Calculated properties

When Ru<sub>6</sub>ZrP<sub>4</sub> in P-6m2 is calculated with G0W0 from r2SCAN, the τ<sub>e</sub> at 2 eV (G₀W₀) is 8.9 fs, the G0W0 electron inelastic scattering length at 2 eV is 1.7 nm, the G0W0 electron inelastic scattering length at 5 eV is 0.6 nm, the hot-hole lifetime at 2 eV (G0W0) is 5.5 fs and the G0W0 hole inelastic mean free path at 2 eV is 0.9 nm. We ran GGA-PBEsol on a (110) slab of Ru<sub>2</sub>TaSc in Fm-3m and found that its γ<sub>surf</sub> is 2.59 J m-2. When Sc<sub>6</sub>GeSe<sub>5</sub> in C2/m is calculated with r²SCAN, the clean-limit λ<sub>L</sub> (r2SCAN, SOC-corrected where applicable) is 56 nm, the r2SCAN superconducting coherence length in the clean limit, including any spin-orbit correction is 2889 nm, the electron–phonon coupling constant times mean square phonon energy (r2SCAN, including any spin–orbit correction) is 160 meV², the logarithmic average phonon frequency ω<sub>log</sub> in r2SCAN, including any spin-orbit correction is 18.4 meV and the clean-limit depairing current density is 1.11 MA/cm². When Mg3Zr5 in Pmm2 is calculated with r2SCAN, with independent particles, the optical constant k of the film at 365 nm is 2.91 and the film RI at 365 nm is 2.03. We ran r2SCAN+rVV10 on In<sub>2</sub>BiS<sub>4</sub> in Imma and found that its mass per unit volume is 5.25 g/cm^3, its energy relative to competing phases is 119 meV/atom, its cohesive energy per atom is 3.40 eV atom⁻¹ and its N(E<sub>F</sub>) is 0.25 per eV per atom. We ran strained cells' levels (r2SCAN, without spin-orbit coupling) on MoK<sub>2</sub>O<sub>4</sub> in C2/m and found that its electron deformation potential is 0.8 eV. When Ta<sub>2</sub>TiC<sub>3</sub> in Immm is calculated with r²SCAN, the E<sub>f</sub> is -0.84 eV atom⁻¹. When TiAsTe in Immm is calculated with r²SCAN, the mass per unit volume is 6.83 g/cm^3, the energy relative to competing phases is 14 meV/atom, the cohesive energy per atom is 4.03 eV atom⁻¹ and the N(E<sub>F</sub>) is 0.12 per eV per atom.